{"compound": "HgZnS2", "space_group": "Cm", "method": "PBEsol", "electron effective mass m* [mₑ]": 0.07}
{"compound": "B₂AsP", "space_group": "P4̄m2", "system": "superlattice with a 3 + 3 repeat", "method": "mBJ", "electron effective mass m* [mₑ]": 0.36}
{"compound": "3C-SiC", "space_group": "F-43m", "method": "r2SCAN", "electron effective mass m* [mₑ]": 0.29, "measured": "electron mass 0.32 m_e (3C, conductivity)"}
{"compound": "Rb₂SrCaP₂ (rubidium strontium calcium phosphide)", "space_group": "P4̄m2", "method": "BEEF-vdW", "electron effective mass m* [mₑ]": 0.27}
{"compound": "scheelite-type calcium molybdate", "space_group": "I4₁/a", "method": "r2SCAN", "electron effective mass m* [mₑ]": 2.73}
{"compound": "Cd2Mg4S2Te3Se", "space_group": "Cm", "method": "optB88-vdW", "electron effective mass m* [mₑ]": 0.15}
{"compound": "Rb₂TeSeS₄", "space_group": "P1", "method": "r2SCAN", "electron effective mass m* [mₑ]": 0.82}
{"compound": "K₂Au₄AsP", "space_group": "Pc", "system": "superlattice with a 2 + 2 repeat", "method": "PBEsol", "remark": "doubtful: the gap is so narrow that the bands may be inverted", "electron effective mass m* [mₑ]": 0.26}